Calculated properties

r²SCAN+rVV10 run on α-cristobalite SiO₂(101) slab with 4.9 single Si–OH groups per square nanometer of surface, reaction O-W(NtBu)2(NMe2)* + H2O → O-W(NtBu)(NHtBu)(NMe2)(OH)* (addition across a double bond; following O-H* + W(NtBu)2(NMe2)2 → O-W(NtBu)2(NMe2)* + HNMe2; the grafted W is bonded to one O of the surface), simulation cell of area 1.63 nm² (remark: not checked against measurements) finished: energy of adsorption of the unreacted species (exothermic taken as negative) = -0.78 eV, ΔE from reactants at infinite separation to product = -0.85 eV, reaction energy referenced to the separated reactants, for the most favourable site found = -0.97 eV
r²SCAN+rVV10 run on (2×1) Si(100) with one hydrogen atom chemisorbed on each atom of the surface dimers, etch step Br2(g) → Br (on a further Si and a further Si) + Br (on a further Si), with the surface's Si-Si parted (the first reaction of Br2 near the Si-Si back bond of (*Si)2SiBr2; once the site has reacted with 1 HBr), in-plane cell area of 1.18 nm² (remark: not checked against measurements) finished: adsorption energy of the pre-reaction complex (negative if exothermic) = -0.39 eV, energy of the product state with respect to the non-interacting reactants = -0.61 eV